compound  system  theory  remark  result
clean Ge(001)-2×1  band of the antisymmetric P-H stretch of PH2 bonded to Ge (one mode per cell) at the reacting site after the step PH3(g) → PH2* + H* (at the two atoms of one dimer (bare Ge and bare Ge)), 2.6 nm² cell  r²SCAN+rVV10  the product may have lower forms  vibrational frequency in the harmonic approximation 2361 cm⁻¹; anharmonicity-corrected wavenumber (Morse model) 2269 cm⁻¹; harmonic frequency of the deuterated isotopologue (D replacing H) 1697 cm⁻¹
bare Mo(110)  band of the in-plane vibration of H bonded to three Mo (mixed with the up-and-down vibration of H bonded to three Mo; 2 modes per cell) at the reacting site before the step Me* + H* → CH4 (earlier: CH4 dissociates at a bond to H), 1.1 nm² cell  r²SCAN+rVV10  such values missed their lab check in r2SCAN+rVV10  intensity-weighted band centre (harmonic) 851 cm⁻¹; harmonic frequency of the deuterated isotopologue (D replacing H) 603 cm⁻¹
monoclinic HfO$_{2}$  hafnium-site lanthanum complexed with the hydrogen interstitial, charge -2, C1 symmetry, local vibrational mode: the highest of 3  HSE06 at r²SCAN's lattice  -  harmonic vibrational frequency (96-site supercell, single k-point) 1352 cm⁻¹
α-cristobalite SiO2(101) with 4.9 single silanols per nm²  band of the bend of CH bonded to two C and Ru (the 5th highest in wavenumber of 6 such; 2 modes per cell) at the reacting site after the step O-H* + RuCpEt(CO)2 → O-Ru(C5H5)(CO)2* + C2H6, 1.6 nm² cell  r²SCAN+rVV10  such values missed their lab check in r2SCAN+rVV10; the product may have lower forms  intensity-weighted band centre (harmonic) 950 cm⁻¹; harmonic frequency of the deuterated isotopologue (D replacing H) 771 cm⁻¹
hydroxyl-terminated α-Al$_{2}$O$_{3}$(0001) (15.3 μ-OH/nm²)  band of the antisymmetric deformation of CH3 bonded to N (mixed with the antisymmetric deformation of CH3 bonded to Si; 4 modes per cell) at the reacting site before the step O-H* + O-SiMe2(NMe2)* → (O)2SiMe2* + HNMe2 (earlier: SiMe2(NMe2)2 binds at O-H and loses NMe2 as HNMe2), cell area 1.4 nm²  r²SCAN+rVV10  such values missed their lab check in r2SCAN+rVV10  intensity-weighted band centre (harmonic) 1492 cm⁻¹; harmonic frequency of the deuterated isotopologue (D replacing H) 1073 cm⁻¹
amorphous InGaZnO$_{4}$ surface carrying 6.9 × 10¹⁴ OH/cm²  gain peak (mostly the bend of OH bonded to Si) in the infrared difference spectrum (after less before, reacting groups only, field normal to the surface, 20 cm-1 line width) of the step O-SiH3* + H2O → O-SiH2(OH)* + H2 (earlier: SiH3(NiPr2) binds at O-H and loses NiPr2 as HNiPr2), cell area 1.2 nm²  r²SCAN+rVV10  such values missed their lab check in r2SCAN+rVV10; one small patch, and a learned potential made the glass; the product may have lower forms  vibrational frequency in the harmonic approximation 1213 cm⁻¹
zincblende GaAs  arsenic-site carbon complexed with an arsenic monovacancy, charge +2, Cs symmetry, local vibrational mode: the 2nd highest of 3  HSE06 at r²SCAN's lattice  -  harmonic vibrational frequency (64-site supercell, single k-point) 590 cm⁻¹
a-Si$_{3}$N$_{4}$ with NH$_{2}$ and NH surface densities of 4.3 and 4.3 nm⁻²  band of the antisymmetric C-H stretch of CH3 bonded to Si (6 modes per cell) at the reacting site after the step N-H* + SiMe3(NMe2) → N-SiMe3* + HNMe2, cell area 1.2 nm²  DFT-PBEsol  such values missed their lab check in r2SCAN+rVV10; one small patch, and a learned potential made the glass; the product may have lower forms  intensity-weighted band centre (harmonic) 3025 cm⁻¹
bare Ir(111)  band of the Ir-C stretch of CH2 bonded to C and Ir (2 modes per cell) at the reacting site after the step ZnEt* → Zn* + Et* (earlier: ZnEt2 dissociates at its bond to Et), 1.0 nm² cell  DFT-PBEsol  such values missed their lab check in r2SCAN+rVV10; the product may have lower forms  intensity-weighted band centre (harmonic) 478 cm⁻¹
hexagonal GaN  gallium-site iron complexed with nitrogen-site phosphorus, charge -1, Cs symmetry, local vibrational mode: the highest of 3, mainly a stretch of Ga-P, in a phonon gap  RPBE at r²SCAN's lattice  its lab check passed, but had no case like this  vibrational frequency in the harmonic approximation 469 cm⁻¹
pristine Rh(111)  band of the skeletal bend at C bonded to Ni, O and Rh (mixed with the antisymmetric Ni-C stretch of C bonded to Ni, O and Rh; the lower in wavenumber of 2 such; one mode per cell) at the reacting site after the step Ni(CO)4 → Ni(CO)3* + CO*, cell area 1.0 nm²  DFT-PBEsol  such values missed their lab check in r2SCAN+rVV10; the product may have lower forms  vibrational frequency in the harmonic approximation 314 cm⁻¹
otherwise clean Si(001)-2×1  band of the bend of CH bonded to three Si (2 modes per cell) at the reacting site before the step Cl* + H* → HCl(g) (at neighbouring atoms of two dimers in one row (Si-Cl and C-H)), 2.4 nm² cell  r²SCAN+rVV10  -  intensity-weighted band centre (harmonic) 929 cm⁻¹; harmonic frequency of the deuterated isotopologue (D replacing H) 712 cm⁻¹